First-principles data

At the r2SCAN+rVV10 level, butanal adsorbed on hydroxylated m-ZrO2(-111) surface (4.5 bridging OH/nm²) (1.33 nm² surface unit cell) (remark: includes a rearrangement of the surface) shows a d(O_ads–Zr_surf), shortest of 2.36 Å and a net Bader charge on the adsorbed molecule of -0.01 e.